Simulation summary

* Cu₂GeAs₂ (space group I4̄2d): PET-OMat-S (machine-learned potential) lowest Γ-point phonon frequency excluding acoustic modes (imaginary reported as negative) -87.93 cm⁻¹
* CsNbS₂ (space group P6̄m2): vdW-DF-C09 lowest Γ-point phonon frequency excluding acoustic modes (imaginary reported as negative) 77.95 cm⁻¹
* TaPd₅Si (space group P4/mmm): DFT-HSE06 lowest Γ-point phonon frequency excluding acoustic modes (imaginary reported as negative) 101.3 cm⁻¹
* KLiTlSb (space group R3m): DFT-r2SCAN lowest Γ-point phonon frequency excluding acoustic modes (imaginary reported as negative) 73.39 cm⁻¹
* Mn4CoNi7Al4 (space group P-43m): SevenNet-0 (machine-learned potential) lowest Γ-point phonon frequency excluding acoustic modes (imaginary reported as negative) 59.09 cm⁻¹
* CuPt-ordered Ga2PAs (space group R3m): GFN1-xTB (tight binding) lowest Γ-point phonon frequency excluding acoustic modes (imaginary reported as negative) 58.86 cm⁻¹
* MgSn₂S₂Se (space group I4mm): PET-OMAD-S (machine-learned potential) lowest Γ-point phonon frequency excluding acoustic modes (imaginary reported as negative) -65.55 cm⁻¹
* Pb₄MgS₂Se₃ (space group R3̄m): DFT-PBEsol lowest Γ-point phonon frequency excluding acoustic modes (imaginary reported as negative) 34.82 cm⁻¹